First-principles data

- interstitial O near the interface of amorphous HfO2 on amorphous Al2O3, 0.1 Å into the amorphous Al2O3 from interface 2, bonded to 1 Al + 2 Hf + 1 O at charge 0, bonded to 1 Al + 2 Hf at charge -2: TASK (remark: one site in one model; a metastable level in HSE06; not converged with the cell's size; the same calculation in HSE06 missed its lab check) E(0/-1) − E_V, with E_V of amorphous HfO2 1.09 eV, E(-1/-2) − E_V, with E_V of amorphous HfO2 0.73 eV